With HSE, we obtain for CrMg₁₄O₁₆Zn (space group Pmmm, no. 47) an electronic contribution to the dielectric constant of 3.20, a refractive index n of 1.79, a Δn of 0.026, an electronic zero-frequency reflectivity R(0) of 0.080 and an electronic polarizability volume of 30.5 Å³ per formula unit.
With r²SCAN, we obtain for N₁₂P₆SZn₄ (space group I4̄3m, no. 217) an electronic contribution to the dielectric constant of 4.23, a vibrational part of the static dielectric constant of 3.86, a refractive index n of 2.06, a Δn of 0.000, an electronic zero-frequency reflectivity R(0) of 0.119 and an electronic polarizability volume of 33.8 Å³ per formula unit.
With r²SCAN and HSE06, we obtain for Ag2MnSnS4 (space group I-4) an electronic contribution to the dielectric constant of 5.82, a vibrational part of the static dielectric constant of 2.70, a refractive index n of 2.41, a Δn of 0.016, an electronic zero-frequency reflectivity R(0) of 0.171 and an electronic polarizability volume of 27.8 Å³ per formula unit.
With r²SCAN and r²SCAN+rVV10, we obtain for chalcopyrite lithium aluminum telluride an electronic contribution to the dielectric constant of 5.60, a vibrational part of the static dielectric constant of 2.01, a refractive index n of 2.37, a Δn of 0.054, an electronic zero-frequency reflectivity R(0) of 0.165 and an electronic polarizability volume of 17.1 Å³ per formula unit.
With r²SCAN, we obtain for Li10B14O25Cl2 (space group F23) an electronic contribution to the dielectric constant of 2.69, a vibrational part of the static dielectric constant of 5.36, a refractive index n of 1.64, a Δn of 0.000, an electronic zero-frequency reflectivity R(0) of 0.059 and an electronic polarizability volume of 38.1 Å³ per formula unit.
With r²SCAN, we obtain for Al₇BN₈ (space group Cm, no. 8) an electronic contribution to the dielectric constant of 4.34, a vibrational part of the static dielectric constant of 4.97, a refractive index n of 2.08, a Δn of 0.037, an electronic zero-frequency reflectivity R(0) of 0.124 and an electronic polarizability volume of 19.7 Å³ per formula unit.
With HSE, we obtain for Ag₂HfO₈P₂ (space group P3̄, no. 147) an electronic contribution to the dielectric constant of 2.96, a refractive index n of 1.72, a Δn of 0.008, an electronic zero-frequency reflectivity R(0) of 0.070 and an electronic polarizability volume of 17.3 Å³ per formula unit.
With HSE, we obtain for GeO₅PtSr (space group C2/c, no. 15) an electronic contribution to the dielectric constant of 4.70, a refractive index n of 2.17, a Δn of 0.127, an electronic zero-frequency reflectivity R(0) of 0.136 and an electronic polarizability volume of 13.6 Å³ per formula unit.
Calculations on GdCu2O4 (space group C2/c) with HSE yield an electronic contribution to the dielectric constant of 5.89, a refractive index n of 2.43, a Δn of 0.546, an electronic zero-frequency reflectivity R(0) of 0.173 and an electronic polarizability volume of 11.5 Å³ per formula unit.
Calculations on La₃O₁₂Y₅ (space group P1, no. 1) with r²SCAN yield an electronic contribution to the dielectric constant of 3.87, a vibrational part of the static dielectric constant of 10.9, a refractive index n of 1.97, a Δn of 0.004, an electronic zero-frequency reflectivity R(0) of 0.106 and an electronic polarizability volume of 37.8 Å³ per formula unit.
With HSE, we obtain for GeNi₄O₈Ti (space group F4̄3m, no. 216) an electronic contribution to the dielectric constant of 4.41, a refractive index n of 2.10, a Δn of 0.000, an electronic zero-frequency reflectivity R(0) of 0.126 and an electronic polarizability volume of 18.1 Å³ per formula unit.
Calculations on Ca₂NSbSr (space group P4/mmm, no. 123) with r²SCAN yield an electronic contribution to the dielectric constant of 8.69, a vibrational part of the static dielectric constant of 18.7, a refractive index n of 2.95, a Δn of 0.124, an electronic zero-frequency reflectivity R(0) of 0.243 and an electronic polarizability volume of 21.1 Å³ per formula unit.
Calculations on P₂RhSi₃ (space group P1, no. 1) with r²SCAN yield an electronic contribution to the dielectric constant of 16.7, a vibrational part of the static dielectric constant of 2.78, a refractive index n of 4.09, a Δn of 0.291, an electronic zero-frequency reflectivity R(0) of 0.368 and an electronic polarizability volume of 20.0 Å³ per formula unit.
With HSE, we obtain for hexagonal perovskite rubidium magnesium hydride an electronic contribution to the dielectric constant of 3.32, a refractive index n of 1.82, a Δn of 0.006, an electronic zero-frequency reflectivity R(0) of 0.085 and an electronic polarizability volume of 7.42 Å³ per formula unit.
Calculations on Ge₂O₅Sr (space group C2/c, no. 15) with r²SCAN yield an electronic contribution to the dielectric constant of 3.58, a vibrational part of the static dielectric constant of 8.60, a refractive index n of 1.89, a Δn of 0.052, an electronic zero-frequency reflectivity R(0) of 0.095 and an electronic polarizability volume of 10.6 Å³ per formula unit.
Calculations on B1 potassium chloride with HSE yield an electronic contribution to the dielectric constant of 2.24, a refractive index n of 1.50, a Δn of 0.000, an electronic zero-frequency reflectivity R(0) of 0.040 and an electronic polarizability volume of 4.24 Å³ per formula unit. In the lab, it shows an electronic permittivity of 2.13 (rock-salt, square of optical refractive index) and a refractive index of 1.49 (at 1064 nm).